First-principles data

formula & space group & system & theory & remark & result & experimental value \\
\hline
ZnSn3O4 & P4mm & - & LDA & - & hole mass (harmonic mean over directions) 0.988 m_e & - \\
Tl2CdSnTe4 & I-42m & - & MS2 & - & hole mass (harmonic mean over directions) 0.437 m_e & - \\
TiSi3O8 & Cmmm & - & PBEsol & - & hole mass (harmonic mean over directions) 1.496 m_e & - \\
SrBa2F6 & P-3m1 & - & revPBE+D3(BJ) & doubtful & hole mass (harmonic mean over directions) 5.234 m_e & - \\
Ag2TaNbO6 & R3 & - & PBEsol & - & hole mass (harmonic mean over directions) 1.723 m_e & - \\
PtPdS4 & - & 2D form, under an in-plane biaxial strain of -1.5% & rev-vdW-DF2 & doubtful & hole mass (harmonic mean over directions) 2.308 m_e & - \\
HgZnS2 & P3m1 & - & PBE & - & hole mass (harmonic mean over directions) 0.209 m_e & - \\
SnZnS2 & - & sheet & r2SCAN & doubtful & hole mass (harmonic mean over directions) 0.341 m_e & - \\
corundum-type In2O3 & - & +1.5% (0001) biaxial strain & PBEsol & - & hole mass (harmonic mean over directions) 2.780 m_e; energy relative to the unstrained cell 5.207 meV/atom; mean in-plane stress, positive in tension 4.506 GPa & - \\
Mo2S3Se & Pmm2 & +1.2% (010) biaxial strain & PBE+D3(BJ) & - & hole mass (harmonic mean over directions) 0.709 m_e; energy relative to the unstrained cell 3.873 meV/atom; mean in-plane stress, positive in tension 3.041 GPa & - \\
2H-SiC & - & -0.75% (0001) biaxial strain & PBE & - & hole mass (harmonic mean over directions) 0.693 m_e; energy relative to the unstrained cell 2.242 meV/atom; mean in-plane stress, positive in tension -4.509 GPa & unstrained SiC (α, hexagonal, P63mc): hole mass 1 m_e \\
CdHgZn2S4 & Cm & - & PBEsol & - & hole mass (harmonic mean over directions) 0.266 m_e; shear modulus (Hill average) 23.16 GPa; Young's modulus (Hill average) 62.35 GPa; Poisson's ratio (Hill average) 0.346; longitudinal speed of sound in a polycrystal 4.276 km/s & - \\
wurtzite MgTe & - & +3% uniaxial deformation along [1-100], cell otherwise fixed & LDA & - & hole mass (harmonic mean over directions) 0.422 m_e; uniaxial stress, positive in tension 1.622 GPa & - \\
Sc5InAlN7 & Cm & -0.8% (001) biaxial strain & r2SCAN & - & hole mass (harmonic mean over directions) 0.574 m_e; energy relative to the unstrained cell 2.326 meV/atom; mean in-plane stress, positive in tension -3.911 GPa & - \\
Sc2InAl2N5 & R-3m & -1.2% (11-20) biaxial strain & PBE & - & hole mass (harmonic mean over directions) 0.614 m_e; energy relative to the unstrained cell 4.686 meV/atom; mean in-plane stress, positive in tension -5.805 GPa & - \\
NaNbSeS & P-6m2 & -2.25% uniaxial strain along [0001], other dimensions held & LDA & - & hole mass (harmonic mean over directions) 0.623 m_e; energy relative to the unstrained cell 4.592 meV/atom; uniaxial stress, positive in tension -3.344 GPa & - \\
cubic Li2S & - & - & PBE & - & hole mass (harmonic mean over directions) 0.731 m_e; shear modulus (Hill average) 33.04 GPa; Young's modulus (Hill average) 78.10 GPa; elastic constant C11 84.32 GPa; elastic constant C12 19.22 GPa & - \\
wurtzite-derived MgGeN2 & - & - & PBE+D3 & - & hole mass (harmonic mean over directions) 0.553 m_e & - \\
AlB3N4 & Pmm2 & P = 1 GPa & rev-vdW-DF2 & doubtful & hole mass (harmonic mean over directions) 1.138 m_e & - \\
NaLiH2 & P4/mmm & +2% (001) biaxial strain, out-of-plane dimension fixed & PBEsol & - & hole mass (harmonic mean over directions) 0.675 m_e; energy relative to the unstrained cell 1.195 meV/atom; mean in-plane stress, positive in tension 1.400 GPa & - \\
In3GaS6 & R3 & +1.5% (0001) biaxial strain & revTPSS & - & hole mass (harmonic mean over directions) 0.709 m_e; energy relative to the unstrained cell 4.345 meV/atom; mean in-plane stress, positive in tension 2.298 GPa & - \\
trigonal Se & P3221 & - & optB88-vdW & - & hole mass (harmonic mean over directions) 0.294 m_e & hole mass 1.4 m_e (trigonal, density-of-states) \\
Ga4Al2P5As & Pmm2 & uniaxial strain ∥ [010]: -1.5% & PBEsol & - & hole mass (harmonic mean over directions) 0.234 m_e; energy relative to the unstrained cell 1.916 meV/atom; uniaxial stress, positive in tension -1.999 GPa & - \\
YAlN2 & P3m1 & - & AM05 & - & hole mass (harmonic mean over directions) 1.694 m_e & - \\
cubic SrTiO3 & Pm-3m & - & r2SCAN & doubtful & hole mass (harmonic mean over directions) 1.175 m_e & - \\
Cs2CO3 & P63/mcm & in the unit cell of Tl2CO3 & PBEsol & - & hole mass (harmonic mean over directions) 1.184 m_e & - \\
phenacite-type Ge3N4 & - & -1.2% (0001) biaxial strain & PBEsol & - & hole mass (harmonic mean over directions) 1.758 m_e; mean in-plane stress, positive in tension -4.988 GPa & - \\
Li2Si2O5 & Ccc2 & - & GLLB-SC & doubtful & hole mass (harmonic mean over directions) 3.737 m_e & - \\
HfTi3O8 & Cm & -1.2% (001) biaxial strain & PBEsol & - & hole mass (harmonic mean over directions) 2.961 m_e; energy relative to the unstrained cell 4.239 meV/atom; mean in-plane stress, positive in tension -4.302 GPa & - \\
Hg2ZnTe3 & C2 & -0.5% uniaxial strain along [100] & PBE & doubtful & hole mass (harmonic mean over directions) 0.518 m_e & - \\
antifluorite Mg2Pb & - & P = 2 GPa & r2SCAN & doubtful: the gap is so narrow that the bands may be inverted & hole mass (harmonic mean over directions) 0.105 m_e & Mg2Pb (Fm-3m) at ambient pressure: hole mass 0.35 m_e \\
GeSe & - & 2D form & WC & - & hole mass (harmonic mean over directions) 0.111 m_e & - \\